First-principles data

Al₃PdZr₂ (R-3m, No. 166), under uniaxial strain of +3% in the [1-100] direction, other dimensions fixed
functional: DFT (LDA)
D(E) averaged from about 0.2 eV below to about 0.2 eV above E_F: 1.012 states/eV per atom

Cd₂La (Fd-3m, No. 227)
functional: AM05
D(E) averaged from about 0.2 eV below to about 0.2 eV above E_F: 0.654 states/eV per atom

GaAgY₄ (P4/mmm, No. 123)
functional: hybrid DFT (HSE06)
D(E) averaged from about 0.2 eV below to about 0.2 eV above E_F: 0.979 states/eV per atom

AgAuSc (I4mm, No. 107)
functional: r2SCAN+SOC
D(E) averaged from about 0.2 eV below to about 0.2 eV above E_F: 0.349 states/eV per atom
average Fermi velocity: 5.626 10⁵ m/s

Rh₂Sb (P6₃/mmc, No. 194)
functional: mBEEF
D(E) averaged from about 0.2 eV below to about 0.2 eV above E_F: 0.789 states/eV per atom

ScLaCa₂ (P4mm, No. 99), lattice parameters set to Ca₂LaY values
functional: WC
D(E) averaged from about 0.2 eV below to about 0.2 eV above E_F: 1.490 states/eV per atom
average Fermi velocity: 1.311 10⁵ m/s

TiMoNi (Fmmm)
functional: AM05
D(E) averaged from about 0.2 eV below to about 0.2 eV above E_F: 1.098 states/eV per atom

PdPtBr6 (R-3)
functional: DFT (r2SCAN)
remark: doubtful: a missing or small moment may come from starting with too little spin, or none
D(E) averaged from about 0.2 eV below to about 0.2 eV above E_F: 0.783 states/eV per atom

Al₂B (P6₃/mmc, No. 194)
functional: r2SCAN+D3(BJ)
remark: doubtful
D(E) averaged from about 0.2 eV below to about 0.2 eV above E_F: 0.382 states/eV per atom

Cu₃AsSe₄ (P-43m, No. 215), pressurized to 0.5 GPa
functional: rMS-RPBEl
D(E) averaged from about 0.2 eV below to about 0.2 eV above E_F: 0.389 states/eV per atom

HfLu2Au (P4/mmm)
functional: DFT (PBEsol)
D(E) averaged from about 0.2 eV below to about 0.2 eV above E_F: 0.796 states/eV per atom
average Fermi velocity: 3.614 10⁵ m/s
isotropic shear modulus μ (Hill approximation): 43.63 GPa
E_VRH: 112.2 GPa
elastic constant C11: 146.0 GPa
elastic constant C12: 43.69 GPa

PdTa₃ (Cmmm, No. 65)
functional: hybrid DFT (HSE06)
D(E) averaged from about 0.2 eV below to about 0.2 eV above E_F: 0.804 states/eV per atom
average Fermi velocity: 4.304 10⁵ m/s
isotropic shear modulus μ (Hill approximation): 45.26 GPa
E_VRH: 126.6 GPa
isotropic Poisson ratio (VRH): 0.399
longitudinal wave velocity of the polycrystalline aggregate: 4.134 km s⁻¹